Calculated properties

gallium-doped Hf0.5Zr0.5O2 in the polar Pca2_1 phase, Ga on 6.25% of cation sites with compensating V_O on 1.56% of O sites (clamped to the polar phase's (111) plane at +2% biaxial strain, in its own lowest orientation, one quasi-random Hf15Zr15Ga2O63 cell) was studied in r²SCAN+rVV10, where its ECN of Ga equals 5.1, its mean bond length around Ga equals 1.980 Å, its ECN of Hf equals 6.5, its mean bond length around Hf equals 2.132 Å, its ECN of Zr equals 6.4 and its mean bond length around Zr equals 2.142 Å.